DFT results

With PBE0-D3(BJ)/SMD//B3LYP-D4, we obtain for the aqueous cleavage of the Si-N bond of SiF3-NHSiH3 (a cluster model of silicon nitride) by water (helped by HF) (3 further explicit waters, etchant at 1 mol/L, associative path) (remark: this method missed its lab check; no saddle was found, so a constrained structure stands in for it) a G_rel of the 3rd TS (Si-N bond-breaking step, T = 25 °C, zero at isolated reactants) of 3.6 kJ mol⁻¹.
Calculations on CH2CHC(O)CHCHCCH* dissociation to CHCHC(O)CHCHCCH* + H* at the (110) surface of molybdenum with RPBE//rev-vdW-DF2 (remark: not checked against measurements) yield a ΔEr (each adsorbed species calculated separately) of -0.57 eV.
With RPBE, we obtain for Rh cluster with 6 atoms on Ir(111) (adsorbed without reacting with the surface) (remark: the same calculation in r2SCAN+rVV10 missed its lab check; a larger cell may hold a lower, longer shape) an energy of the heaped or upright form less the flat-lying form of 1.11 eV.
With DFT (PBEsol), we obtain for ZrO2:Ti (6.25 cat%) in the monoclinic P21/c phase (Zr30Ti2O64 SQS supercell, one configuration, matched to the polar phase's (001) plane at +2% biaxial strain, own lowest-energy orientation) (remark: not checked against measurements) a one third of the trace of the static dielectric tensor at fixed strain of 21.6, an εr,⊥ (static, clamped), long axis and twofold axis in the film's plane of 25.1, a ⟨ε∞⟩ of 5.40, a lowest eigenvalue of the clamped static dielectric tensor of 17.8, an intermediate principal static dielectric constant at constant strain of 21.9 and a largest principal static relative permittivity ε^S of 25.2.
With ωB97M-V/SMD//B3LYP-D4, we obtain for Si–Sn bond cleavage in SiH3-SnH3 (a cluster model of SiGeSn) by HF in aqueous solution (1 M etchant, 3 more waters treated explicitly, associative channel) (remark: this method missed its lab check; no saddle was found, so a constrained structure stands in for it) a ΔG‡(TS2) with respect to the separated reactants for Si–Sn bond scission at 25 °C of 78.0 kJ mol⁻¹.
With DFT (r2SCAN), we obtain for an O atom (bonded to 3 Ga at 1.87 to 1.95 Å) in amorphous In-Ga-Zn oxide (In:Ga:Zn = 2:2:1) (defect-free, quenched sample 7) (remark: such values missed their lab check; a learned potential made the glass) an electric quadrupole coupling constant C_Q of the O-17 nucleus of 6.46 MHz and an EFG tensor asymmetry of 0.37.
With LAK on r2SCAN geometries, we obtain for an O atom (bonded to 3 Ga; 2.27 Å from the defect) at an O vacancy (charge +2; the missing O was bonded to 3 Ga; nearest metals Ga at 1.7 Å, Ga at 2.0 Å, Ga at 2.0 Å, Ga at 3.0 Å and Ga at 3.5 Å) in amorphous Ga2O3 (remark: such values missed their lab check; a learned potential made the glass; includes a lasting rearrangement of the glass) an electric quadrupole coupling constant C_Q of the O-17 nucleus of 5.78 MHz.
With LAK on r2SCAN geometries, we obtain for an O atom (bonded to 3 In and 1 Zn; 3.09 Å from the defect) at an O vacancy (charge +2; the missing O was bonded to 3 In; nearest metals In at 2.5 Å, In at 2.5 Å, In at 2.5 Å, In at 3.3 Å and Zn at 3.4 Å) in a-In–Ga–Zn–O with cation ratio In:Ga:Zn = 2:1:2 (remark: such values missed their lab check; a learned potential made the glass; includes a lasting rearrangement of the glass) an electric quadrupole coupling constant C_Q of the O-17 nucleus of 1.80 MHz.
With ωB97X-V, we obtain for the gas-phase ligand-exchange TS for WF6 + AlI3 → WF5I + AlFI2 (singlet reaction channel) an imaginary-mode wavenumber (magnitude) of 78 cm-1 and a Hirshfeld charge of the first reactant fragment of -0.03 e.
Calculations on the reaction GeH3* → GeH* + H2(g) (elimination from an adsorbed fragment; the group's H leaves with one of its own H atoms) at the two atoms of one dimer (Ge-GeH3 and Ge-H) on H-terminated Si(001)-(2×1) except at the reaction site (2.36 nm² surface cell) with transition-state theory on ωB97M-V//r2SCAN+rVV10 with a CCSD(T) cluster correction (remark: not checked against measurements; a lower path may exist) yield a log k (base 10, s⁻¹), 400 °C of -1.0, a log k (base 10, s⁻¹), 600 °C of 2.3, a log k (base 10, s⁻¹), 800 °C of 4.4 and a log k (base 10, s⁻¹), 1000 °C of 5.8.
Calculations on the aqueous cleavage of the Si-Si bond of Si(OH)-Si under the dimer of a nine-atom cage cut from Si(100) and capped with H (a cluster model of silicon) by OH⁻ (3 further explicit waters, etchant at 1 mol/L, associative path) with LC-ωPBE-D3(BJ)/SMD//B3LYP-D4 (remark: this method missed its lab check) yield a relative Gibbs energy of the post-reaction complex (25 °C, separated reactants as zero) of -83.3 kJ mol⁻¹.
With harmonic transition-state theory on optB88-vdW//rev-vdW-DF2, we obtain for the reaction Mo(N(CH3)2)(NH)* → Mo(N(CH3)2)N* + H* on Mo/N-terminated β-Mo2N(001) (remark: the same calculation in rev-vdW-DF2 missed its lab check on barriers) a log10 of the forward rate constant in s⁻¹ at 200 °C of 1.0, a log10 of the forward rate constant in s⁻¹ at 300 °C of 3.1, a log10 of the forward rate constant in s⁻¹ at 400 °C of 4.6 and a log10 of the reverse rate constant in s⁻¹ at 300 °C, per site at unit coverages of 3.6.
With transition-state theory on optB88-vdW//r2SCAN+rVV10, we obtain for acetic acid adsorbed on a-WO3 surface (4.1 OH nm⁻²) representing the native oxide of tungsten (1.46 nm² supercell) (remark: not checked against measurements; one patch of a glass that a learned potential made) an activation energy of non-dissociative desorption at 250 °C (Arrhenius) of 1.10 eV, a decadic logarithm of the molecular desorption rate constant in s⁻¹ at 150 °C of 4.6, a decadic logarithm of the molecular desorption rate constant in s⁻¹ at 250 °C of 7.1, a decadic logarithm of the molecular desorption rate constant in s⁻¹ at 350 °C of 8.8 and a decadic logarithm of the molecular desorption rate constant in s⁻¹ at 450 °C of 10.0.
Calculations on the reaction CHICO* → CICO* + H* on Ru(0001) with rev-vdW-DF2 (remark: not checked against measurements) yield a ΔEr (each adsorbed species calculated separately) of 3.47 eV.
Calculations on a Ni interstitial (Ni_{i}) in rutile (titanium dioxide) (chemical potentials referenced to the elemental phases) with rev-vdW-DF2 with HSE06 band edges (remark: a lower state may be missing; not checked against measurements) yield an E_form (EF at midgap) of 0.12 eV and a favored charge state for the Fermi level at the gap center of 3 e.
Calculations on substitutional F at the O site in low-density amorphous InGaZnO4 (ρ = 5.53 g/cm³) (fourfold-coordinated O site, originally 1.82 Å from Zn, 1.90 Å from Ga, 2.21 and 2.49 Å from two In, Fermi level at the bottom of the conduction band, ½F2 and ½O2 as references) with DD-PBE0 (remark: a learned potential made the glass; not checked against measurements; one site in one model; includes a lasting rearrangement of the glass) yield a formation energy in charge state -1 of 0.31 eV.
Calculations on an O atom (bonded to 1 In, 1 Ga and 1 Zn at 1.83 to 2.08 Å) (the lower in coupling of 2 such) in a-In–Ga–Zn–O with cation ratio In:Ga:Zn = 2:1:1 (defect-free, melt-quenched sample 5) with DFT (r2SCAN) (remark: such values missed their lab check; a learned potential made the glass) yield an electric quadrupole coupling constant C_Q of the O-17 nucleus of 5.31 MHz and an EFG tensor asymmetry of 0.32.
With ωB97M-V/SMD//B3LYP-D4, we obtain for the first transition state in the aqueous cleavage of the Si-O bond of Si(CH2NH2)(OH)2-OSiH3 (a cluster model of a low-k film or a silane's monolayer) by acid hydrolysis with H3O⁺ (3 further explicit waters, etchant at 1 mol/L, associative path; at this point: Si-O forms and 2 H transfers) a WBI(Si–O_leaving) of 0.55, a partial charge on the central Si from IAO population analysis of 1.77 e, a partial charge on the leaving oxygen from intrinsic atomic orbital analysis of -1.04 e and a bond order (Wiberg) of the nascent Si–O bond of 0.51.
With B3LYP-D4/C-PCM with 12 explicit outer waters, we obtain for [Ce(C3H3O4)(H2O)7]2+ (solvent: water) (capped square antiprismatic, doublet, ligand bound by 2 carboxyl O, protonated at carboxyl O; ligand, in any protonation state: malonate) a ⟨r(Ce–O_carboxyl)⟩ of 2.676 angstrom, an average Ce–OH₂ bond length of 2.597 angstrom, a number of solute–H···OH₂ hydrogen bonds to the outer waters of 13 and a number of hydrogen bonds accepted from outer-sphere water molecules of 5.
With PBE0-D3(BJ)/SMD//B3LYP-D4 with 12 explicit outer waters, we obtain for [RuF(OH)3(H2O)2] = [RuF(OH)4(H2O)]⁻ + H⁺ in aqueous solution (remark: the same calculation in ωB97M-V/SMD missed its lab check; the method's mean absolute error on like measurements is 2.2 log units; a structure keeps a stray imaginary mode) an acid ionization constant (pK_a) at 25 °C of 4.5.
With DFT (r2SCAN), we obtain for an O atom (bonded to 3 In and 1 Ga at 1.93 to 2.25 Å) in amorphous In-Ga oxide (In:Ga = 1:1) (defect-free, quenched sample 3) (remark: such values missed their lab check; a learned potential made the glass) an electric quadrupole coupling constant C_Q of the O-17 nucleus of 2.57 MHz and an EFG tensor asymmetry of 0.54.
Calculations on the 4H polytype of SiC (P6₃mc) with antimony substituted for 2.78% of its carbon atoms (1.3×10²¹ dopants per cm³) (periodic array of neutral dopants, site beside 4 Si (hexagonal), at the undoped r2SCAN lattice, a competing form, moved to the site beside 4 Si (quasi-cubic), site symmetry 3m) with DFT (r2SCAN) (remark: not checked against measurements) yield a total-energy difference from the preferred dopant configuration with site point group 3m of 0.04 eV, a mean nearest-neighbour distance of antimony of 2.303 angstrom, a shortest nearest-neighbour bond length at the antimony atom of 2.300 angstrom, a longest first-neighbour distance around the antimony atom of 2.312 angstrom and a displacement Δr of Sb relative to the host lattice site of 0.06 angstrom.
With ωB97M-V//ωB97X-D3(BJ), we obtain for the gas-phase electron-impact dissociative ionization MoCl2I + e⁻ → I⁺ + MoCl2 + 2e⁻ (remark: not checked against measurements; includes a large, rough spin-orbit shift) a thermochemical threshold at 0 K of 12.82 eV.
With hybrid DFT (HSE06), we obtain for Li on Zn's site in wurtzite ZnO (P63mc) (in its lowest form at each charge) (remark: not checked against measurements) a V_rel (q = -1, EF = VBM) of -3.4 Å^3, a defect relaxation volume in charge state -1 at EF = E_CBM of -6.0 Å^3, a biaxial strain coefficient of the formation energy ((001) plane, tensile strain positive) in charge state -1, Fermi energy at the valence-band maximum of 41 meV/% and a formation energy change per unit tensile strain under [100] uniaxial stress, q = -1, EF at the valence band maximum of 12 meV/%.
With r2SCAN+rVV10, we obtain for Ru_5 cluster on the clean GaN(10-10) surface (adsorbed without reacting with the surface) (remark: this method missed its lab check; a larger cell may hold a lower, longer shape) an energy of the heaped or upright form less the flat-lying form of 0.42 eV.
Calculations on gaseous TiBr2 (name: titanium dibromide) with ωB97M-V//ωB97X-D3(BJ) yield a proportion of Ti 3d character in the vertically ionised molecular orbital of 61 %, a proportion of Ti 4s character in the vertically ionised molecular orbital of 30 %, a proportion of Br 4p character in the vertically ionised molecular orbital of 5 % and a r.m.s. radius of the orbital that loses an electron on vertical ionisation of 1.4 angstrom.
With rev-vdW-DF2, we obtain for the band of the O-H stretch of weakly hydrogen-bonded OH bonded to Si (the lower in wavenumber of 2 such; one mode per cell) at the reacting site before the step O-MoCl4* + H2O → O-MoCl3(OH)* + HCl (earlier: MoCl5 binds at O-H and loses Cl as HCl) on α-cristobalite SiO2(101) with a single-silanol density of 4.9 nm⁻² (cell area 1.6 nm²) a mean bond length ⟨r⟩ of the stretching bonds of 0.981 angstrom.
Calculations on beta-Ga2O3 (C2/m) containing 1.6×10²¹ titanium atoms per cubic centimeter in place of 4.17% of its gallium atoms (ordered neutral dopants, site CN = 6 (O neighbors), undoped-host lattice (r2SCAN), site sym. m, w/o SOC) with HSE06 on r2SCAN geometries (remark: not checked against measurements) yield a calculated band gap Eg of the undoped host of 4.149 eV.
Calculations on a Si dangling bond (backed by two Ge and one Si) with Al in place of the Si near the interface of HfO2/SiO2 on Si0.75Ge0.25(001) strained to Si (0.6 Å into the Si0.75Ge0.25 from interface 4, the lower (001) face of Si0.75Ge0.25 against SiO2) with hybrid DFT (HSE06) (remark: one site in one model; this method missed its lab check) yield a 27Al isotropic hyperfine interaction at the main spin-bearing atom, charge state -1 of 518.7 MHz.
With harmonic transition-state theory on RPBE//rev-vdW-DF2, we obtain for the reaction AlClI* → AlCl* + I* on Al-terminated γ-TiAl(110) a log10 of the forward rate constant in s⁻¹ at 200 °C of 10.3, a log10 of the forward rate constant in s⁻¹ at 300 °C of 10.7, a log10 of the forward rate constant in s⁻¹ at 400 °C of 11.0 and a log10 of the reverse rate constant in s⁻¹ at 300 °C, per site at unit coverages of 11.2.
Calculations on polar orthorhombic (Pca21) ZrO2 with Sc on 9.38% of the cation sites and V on 9.38% of the cation sites (unstressed, one Zr26Sc3V3O64 special quasi-random structure, single-domain, long axis labelled 1, positive 3 along the polarization relative to the fluorite parent phase) with hybrid DFT (HSE06) (remark: not checked against measurements; functionals disagree widely) yield a d33 of -0.8 pm/V and a d33,f piezo coefficient of a clamped thin film (c-axis direction) of -1.78 pm/V.
With CCSD(T)//ωB97X-D3(BJ), we obtain for dissociative electron attachment to gas-phase RhCl(OH) producing RhCl⁻ and OH (remark: not checked against measurements) a thermochemical threshold at 0 K of 1.50 eV.